Calculated properties

When trigonal LaZrNi₂Ge₂(112̄0) surface (P3̄m1, no. 164) (film thickness 6.3 Å) is calculated with DFT (r2SCAN), the γ_surf is 1.69 J/m2.

When tetragonal YCo₂Si₂ (I4/mmm, no. 139) is calculated with MACE-MPA-0 (machine-learned potential), the atomic volume is 14.8 A^3/atom.

When a 2D slab of monoclinic WMoS₃Te (Pm, no. 6) (1L) is calculated with TASK (remark: doubtful), the hole eff. mass (directional harmonic avg.) is 2.958 m0.

When tetragonal MoAl₄(100) surface (I4/m, no. 87) (film thickness 13.1 Å) is calculated with hybrid DFT (HSE06), the vacuum work function is 4.64 eV.

We ran DFT (LDA) on orthorhombic TiNi₂Cu(001) surface (Pmmn, no. 59) (film thickness 4.4 Å) and found that its vacuum work function is 4.53 eV.

We ran SevenNet-0 (machine-learned potential) on monoclinic Ba₂Ru₃O₁₀ (C2/m, no. 12) and found that its arithmetic mean of the Voigt and Reuss shear moduli is 23.99 GPa, its E_Hill is 63.21 GPa, its Poisson's ratio from the Hill-averaged bulk and shear moduli is 0.317, its polycrystalline longitudinal sound velocity is 4.052 km s⁻¹, its speed of sound (shear waves, polycrystal) is 2.096 km s⁻¹ and its Debye temperature from elastic constants is 283.6 K.

When tetragonal Hf₂Pt₂AlSb (I4̄2d, no. 122) is calculated with DFT (r2SCAN), the hole eff. mass (directional harmonic avg.) is 0.524 m0, the arithmetic mean of the Voigt and Reuss shear moduli is 71.92 GPa, the E_Hill is 186.7 GPa, the C11 is 234.4 GPa, the C12 is 115.9 GPa and the C13 is 113.0 GPa.

When monoclinic HfZr₃Pd₄Ge₄ (Cm, no. 8) is calculated with DFT (r2SCAN), the atomic volume is 17.7 A^3/atom.

We ran AM05 on a S atom occupying a Se lattice site in chalcopyrite copper indium diselenide (I4̄2d, no. 122) (site fraction 1/16) (remark: doubtful: it includes the strain energy of another functional's geometry) and found that its substitution energy E_sub is -0.11 eV.

We ran hybrid DFT (HSE06) on La2Lu2Co2Sn5 (Cm) and found that its density of states within about 0.4 eV of the Fermi energy is 0.443 states/eV per atom and its formation energy referenced to the C2/m phases of Lu₄Co₂Sn₅ and La₄Co₂Sn₅ is 21.96 meV/atom.

We ran DFT-PBEsol on monoclinic Ti₂TaMo₆ (C2/m, no. 12) and found that its formation energy per atom is -0.08 eV atom⁻¹.

We ran DFT (LDA) on a (110)-cut slab of Zr₂Al₃ (approximately 9 Å thick, {210} in cubic notation) and found that its density of states within about 0.2 eV of the Fermi energy is 0.798 states/eV per atom.

When tetragonal KRh₂P₂(101) surface (I4/mmm, no. 139) (film thickness 3.7 Å) is calculated with vdW-DF3-opt1, the density of states within about 0.2 eV of the Fermi energy is 0.927 states/eV per atom.

We ran N12 on Ti4InBiN2 (P-6m2) (remark: doubtful: it includes the strain energy of another functional's geometry) and found that its formation energy per atom is -0.96 eV atom⁻¹.

When a Mn atom occupying a vanadium lattice site (site 1 of 5) in monoclinic V₁₁Ru (C2/m, no. 12) (site fraction 1/22) is calculated with DFT (r2SCAN), the substitution energy E_sub is -0.21 eV.

When a sheet of OsOCl2 (Immm) (1 layer) is calculated with r2SCAN+D3(BJ) (remark: doubtful), the vacuum work function is 5.15 eV.